First-principles data

Calculations on a neutral W vacancy in hexagonal W2AlN [P63/mmc, #194] (32-site supercell) with DFT (PBEsol) yield a mean outward shift of the defect site's first shell of neighbours of 0.050 Å and a largest shift of a host atom of 0.100 Å.
With DFT (PBE), we obtain for a neutral As vacancy in orthorhombic Nb2AsP [Imm2, #44] (36-site supercell) a mean outward shift of the defect site's first shell of neighbours of -0.010 Å and a largest shift of a host atom of 0.050 Å.
Calculations on a neutral S vacancy (site 1 of 6) in monoclinic MgZn2S3 [Cm, #8] (36-site supercell) with DFT (PBE) yield a mean outward shift of the defect site's first shell of neighbours of -0.103 Å and a largest shift of a host atom of 0.835 Å.
With DFT (PBEsol), we obtain for a neutral Si vacancy (next to 4 Sn) in trigonal Sn2SiGe3 [P3m1, #156] (36-site supercell) a mean outward shift of the defect site's first shell of neighbours of -0.426 Å and a largest shift of a host atom of 0.596 Å.
Calculations on a neutral Br vacancy in tetragonal Li6O2ClBr [P4/mmm, #123] (40-site supercell) with DFT (r2SCAN) yield a mean outward shift of the defect site's first shell of neighbours of -0.036 Å and a largest shift of a host atom of 0.051 Å.
Calculations on a neutral H vacancy in rock-salt rubidium hydride [Fm-3m, #225] (32-site supercell) with DFT (r2SCAN) yield a mean outward shift of the defect site's first shell of neighbours of 0.102 Å and a largest shift of a host atom of 0.102 Å.
With DFT (r2SCAN), we obtain for a neutral Ta vacancy (site 1 of 2) in hexagonal tantalum carbide [P63mc, #186] (32-site supercell) a mean outward shift of the defect site's first shell of neighbours of 0.100 Å and a largest shift of a host atom of 0.112 Å.
Calculations on neutral As on the Al site (site 1 of 2) in monoclinic In2GaAl2As5 [Cm, #8] (30-site supercell) with DFT (PBEsol) yield a mean outward shift of the defect site's first shell of neighbours of 0.115 Å and a largest shift of a host atom of 0.152 Å.
Calculations on neutral Mg on the S site (site 4 of 6) in trigonal MgCd3Zn2S6 [P3m1, #156] (36-site supercell) with DFT (PBE) yield a mean outward shift of the defect site's first shell of neighbours of 0.907 Å and a largest shift of a host atom of 1.503 Å.
With DFT (PBE), we obtain for a neutral N vacancy (site 3 of 3) in trigonal Sc6In2GaN9 [P-31m, #162] (36-site supercell) a mean outward shift of the defect site's first shell of neighbours of 0.109 Å and a largest shift of a host atom of 0.111 Å.
With DFT (PBEsol), we obtain for a neutral La vacancy in orthorhombic LaTeCl [Pnma, #62] (24-site supercell) a mean outward shift of the defect site's first shell of neighbours of 0.063 Å and a largest shift of a host atom of 0.271 Å.
Calculations on a neutral Ge vacancy in GeO2 [Pa-3] (24-atom cell) with DFT (PBE) yield a mean outward shift of the defect site's first shell of neighbours of 0.158 Å and a largest shift of a host atom of 0.170 Å.
With DFT (PBE), we obtain for a neutral C vacancy in zinc-blende SnC [F-43m] (32-atom cell) a mean outward shift of the defect site's first shell of neighbours of -0.065 Å and a largest shift of a host atom of 0.065 Å.
Calculations on neutral As on the P site in trigonal In2GaPAs2 [P3m1, #156] (24-site supercell) with DFT (PBEsol) yield a mean outward shift of the defect site's first shell of neighbours of 0.058 Å and a largest shift of a host atom of 0.065 Å.
With DFT (PBE), we obtain for a neutral Al vacancy in orthorhombic In3Al2P5 [Imm2, #44] (30-site supercell) a mean outward shift of the defect site's first shell of neighbours of -0.060 Å and a largest shift of a host atom of 0.316 Å.
With DFT (PBE), we obtain for a neutral Ru vacancy in orthorhombic ZrRuO4 [Cmmm, #65] (24-site supercell) a mean outward shift of the defect site's first shell of neighbours of 0.223 Å and a largest shift of a host atom of 0.328 Å.
With PBE+D3(BJ), we obtain for a neutral O vacancy (next to 4 Sn) in monoclinic MgSnO2 [P21/m, #11] (32-site supercell) a mean outward shift of the defect site's first shell of neighbours of -0.086 Å and a largest shift of a host atom of 0.174 Å.
Calculations on a neutral C vacancy in rhombohedral Al2CTe [R3m, #160] (28-site supercell) with DFT (PBEsol) yield a mean outward shift of the defect site's first shell of neighbours of 0.125 Å and a largest shift of a host atom of 0.721 Å.
Calculations on a neutral Na vacancy (site 2 of 2) in monoclinic Na3LiAl4O8 [C2, #5] (32-site supercell) with DFT (r2SCAN) yield a mean outward shift of the defect site's first shell of neighbours of 0.077 Å and a largest shift of a host atom of 0.256 Å.
With DFT (PBEsol), we obtain for a neutral O vacancy (next to 1 Ga and 3 Zn) in rhombohedral IGZO [R3m, #160] (28-site supercell) a mean outward shift of the defect site's first shell of neighbours of -0.107 Å and a largest shift of a host atom of 0.198 Å.
Calculations on neutral P on the Al site in CuPt-ordered InAlP2 (28-site supercell) with DFT (PBE) yield a mean outward shift of the defect site's first shell of neighbours of 0.043 Å and a largest shift of a host atom of 0.164 Å.
With PBE+D3(BJ), we obtain for a neutral monovacancy in trigonal tellurium (27-site supercell) a mean outward shift of the defect site's first shell of neighbours of -0.215 Å and a largest shift of a host atom of 0.226 Å.
Calculations on neutral S on the Te site (site 2 of 3) in trigonal Ga4Te3S [P3m1, #156] (32-site supercell) with PBE+D3(BJ) yield a mean outward shift of the defect site's first shell of neighbours of -0.098 Å and a largest shift of a host atom of 0.100 Å.
Calculations on a neutral Ge vacancy in tetragonal Si2CGe [P-4m2, #115] (32-site supercell) with DFT (PBE) yield a mean outward shift of the defect site's first shell of neighbours of -0.254 Å and a largest shift of a host atom of 0.457 Å.